formula; symmetry; system; method; result
cubic NpGe3; Pm-3m, no. 221; 237Np Mössbauer spectroscopy; r2SCAN meta-GGA; δIS (Np, rel. to NpAl2) 10 mm/s
monoclinic Cs3LaNd2Se6; C2/m, no. 12; -; r²SCAN+rVV10; energy separation between the two highest valence bands 0.00 eV
monoclinic Rh4Pt3Zn; C2/m, no. 12; -; r2SCAN meta-GGA; "bare intraband plasma frequency ħω_p 3.82 eV; minimum Drude plasma frequency over polarization directions 3.60 eV; plasmonic FOM (−Re ε/Im ε) at 633 nm 1.0; solar absorptance of an opaque sample 22 %; visible light transmission (VLT) through a 10 nm film 15 %; spectral width of the indefinite-permittivity range 0.00 eV"
monoclinic Ag2CuZnF6; P2_1/c, no. 14; -; r²SCAN+U; "mean Ag Bader volume 17.9 Å^3; mean Cu Bader volume 8.6 Å^3; mean Zn Bader volume 8.2 Å^3; mean F Bader volume 11.9 Å^3"